Ga substituting for Ge (site 2 of 3) in ZrMn6Ge6 (space group P6/mmm) (16.7% Ga) was studied in DFT-PBEsol, where its lattice constant a equals 5.033 Å, its lattice constant c equals 8.068 Å, its mean distance from the doped site to its 6 nearest neighbours equals 2.508 Å and its change in volume per atom equals 0.151 %.